Calculated properties

compound & symmetry & case & functional & remark & result & experiment \\
\hline
NiSnO$_3$ & R$\bar{3}$ & - & r2SCAN+U & - & free path beyond which half of the heat is carried at 300 K by the Boltzmann equation in r2SCAN+U 108.3 nm; share of the heat-carrying phonons' scattering that is by four-phonon collisions at 300 K by the Boltzmann equation in r2SCAN+U 3.4 %; rise in the lattice thermal conductivity in r2SCAN+U at 300 K with one isotope of each element 2.1 % & - \\
ZrFe$_4$Si$_2$ & Pnnm & - & r2SCAN+DMFT at 600 K with a fixed double counting & - & daylight transmittance of a metal's 10 nm film by DMFT 24 %; paramagnet's gap in DMFT's optics 0.0 eV; weight of the conductivity under 0.5 eV by DMFT, as a share of the bands' 92 %; absorption coefficient at 5000 nm by DMFT 25.1 per μm; reflectance at 5000 nm by DMFT 82 %; solar absorptance of a flat surface by DMFT 41.1 % & - \\
Cu$_7$Zn$_9$ & Pm$\bar{3}$m & - & r2SCAN & - & shear modulus 36 GPa; Young's modulus 100 GPa & - \\
SrNiAl$_4$ & Pmma & (001) surface, no spin & r2SCAN & - & surface energy 0.85 J/m² & - \\
CaSn$_2$O$_3$ & Pnma & (010) surface & r2SCAN & - & surface energy 0.08 J/m² & - \\
M'-type LuTaO$_4$ & - & - & r2SCAN & - & bulk modulus 134 GPa & - \\
PrSeBr & P21/c & - & HSE06 & 4f levels left out & theoretical band gap 2.97 eV & - \\
LaNi$_5$H$_7$ & P6$_3$mc & - & r2SCAN & - & theoretical band gap 0.00 eV & - \\
NaGaTe2 & I4/mcm & - & r2SCANh & - & volume 29.1 Å³ per atom & - \\
α-KNO$_3$ & Pnma & - & HSE06+D3 & - & energy of formation -1.06 eV per atom & formation enthalpy = -492.5 kJ/mol, or -1.021 eV/atom (298 K) \\
BaAg$_2$Sn$_2$ & I4/mmm & - & r2SCAN & - & energy of formation -0.43 eV per atom & - \\
distorted-rutile NbO$_2$ & I4$_1$/a & - & r2SCANh & - & electronic permittivity 7.55; lowest optical vibration at Γ 73 cm⁻¹; highest vibration at Γ, with the longitudinal shift 819 cm⁻¹ & electronic permittivity = 7.4 (low-temperature tetragonal, along c, 298 K, IR reflectance oscillator fit) \\
Nb$_5$Se$_4$ & I4/m & - & PBEsol & - & phonon-limited resistivity at 300 K along the best direction 65.59 μΩ cm; ratio of the highest to the lowest resistivity by direction 1.36; phonon-limited resistivity at 77 K by Ziman's formula 13.22 μΩ cm; rise of the phonon-limited resistivity with temperature at 300 K 0.360 % per K; Drude lifetime of the electrons at 300 K 7.1 fs; plasma energy in PBEsol 2.93 eV & - \\
orthorhombic perovskite LaGaO$_3$ & - & - & Boltzmann equation in r2SCAN & - & share of the lattice thermal conductivity that is tunnelling between modes at 300 K by the Boltzmann equation in r2SCAN 12.66 %; ratio of the best direction's lattice thermal conductivity to the worst's at 300 K by the Boltzmann equation in r2SCAN 1.35; lattice thermal conductivity in its worst direction at 300 K by the Boltzmann equation in r2SCAN 3.91 W/(m K); mean width of the phonons, as a share of their frequency, at 300 K by the Boltzmann equation in r2SCAN 3.02 %; mean lattice thermal conductivity in r2SCAN at 300 K 4.72 W/(m K) & - \\
Sr$_2$ZnMoO$_6$ & P2$_1$/c & - & r2SCAN & - & net moment 0.00 μB per atom & - \\
Cd$_2$PI & I$\bar{4}$2d & - & AMSET without the carriers' screening of phonons (r2SCAN's bands fitted to HSE06's, with spin-orbit coupling) & - & share of polar phonons in the pure crystal's scattering of electrons at 900 K 97 %; ratio of the best axis's peak power factor with electrons at 900 K by AMSET to the worst axis's at that doping 1.2; peak power factor with electrons at 900 K by AMSET along the best axis 3.0 μW/(cm K²); conductivity with 10¹⁹ electrons per cm³ at 900 K by AMSET 53 S/cm; mobility with 10¹⁹ electrons per cm³ at 900 K by AMSET 33 cm²/(V s) & - \\